Computed values

Within HSE06 (relaxed in HSE06), molecular N2 at an interstitial site in a-InGaZnO4 generated with a cooling rate of 3 K/ps (next to a void, where at charge 0 it settles as molecular N2, both N atoms lacking metal bonds, Fermi level at the bottom of the conduction band, N2 gas as the reference state) (remark: a learned potential made the glass; not checked against measurements; without dispersion; one site in one model; includes a lasting rearrangement of the glass) is found to have a formation energy (charge 0) of 1.28 eV.

Within r2SCAN-D4//ωB97X-D3(BJ), the gas-phase dissociative electron attachment e⁻ + GaMe2(NiPr2) → GaMe(NiPr2)⁻ + CH3 (remark: not checked against measurements) is found to have a thermochemical threshold energy at 0 K of 1.83 eV.

Within DFT (r2SCAN), an O atom (bonded to 4 In; 3.75 Å from the defect) at an O vacancy holding two H (charge 0; as two H on metals; the missing O was bonded to 1 In and 2 Ga; nearest metals Ga at 1.8 Å, In at 2.2 Å, Ga at 2.5 Å, Ga at 2.9 Å and Ga at 3.5 Å) in amorphous InGaO_x (In/Ga = 3/1) (remark: not checked against measurements; a learned potential made the glass; with the core hole its sign may differ) is found to have an initial-state O 1s binding-energy shift (relative to its element's mean in the defect-free film) of -0.21 eV and an initial-state O 1s binding-energy shift (relative to the same atom without the defect) of 0.07 eV.

Within DFT (PBEsol), the band of the wag of SiH2 bonded to Ge and Si (one mode per cell) at the reacting site after the step Si2H6(g) → Si2H5* + H* (at the two atoms of one dimer (bare Si and bare Ge)) on otherwise H-covered Si(001)-2×1 (2.4 nm² cell) (remark: not checked against measurements; the product may have lower forms; rough, from few k-points) is found to have an infrared intensity (per cell, summed over both in-plane directions) of 210 km/mol.

Within B2GP-PLYP-D3(BJ)//ωB97X-D3(BJ), gaseous C2H5I (name: iodoethane) is found to have a vertical ionization energy of 9.21 eV and an adiabatic ionization energy of 9.13 eV.

Within B2GP-PLYP-D3(BJ)//ωB97X-D3(BJ), the electron-induced heterolytic cleavage RuO(OH) → Ru(OH)⁺ + O⁻ in the gas phase (remark: not checked against measurements; a ground state's spin is unsure) is found to have a thermochemical threshold energy at 0 K of 11.78 eV.

a 5-layer stack of WS2 in AbA CaC BcB CbC BaB stacking (stacking sequence read from the bottom up, capital letters denote anions) was studied in rev-vdW-DF2 with spin-orbit coupling (remark: not checked against measurements), where its valence band maximum relative to the vacuum above (at Γ) equals -5.382 eV, its share of the valence band maximum on layer 1 from the bottom equals 14 %, its share of the valence band maximum on layer 2 from the bottom equals 40 %, its share of the valence band maximum on layer 3 from the bottom equals 29 %, its share of the valence band maximum on layer 4 from the bottom equals 14 % and its share of the valence band maximum on layer 5 from the bottom equals 3 %.

Si-O bond breaking by OH⁻(aq) in SiO2 modeled as a Si(OSiH3)(OH)F-OSiH3 cluster (3 additional explicit water molecules, 1 M etchant, associative pathway, not the lowest path found) was studied in LC-ωPBE-D3(BJ)/SMD//B3LYP-D4 (remark: this method missed its lab check), where its Gibbs energy barrier at 25 °C (largest rise from the reactants or any minimum reached first) equals 65.9 kJ/mol.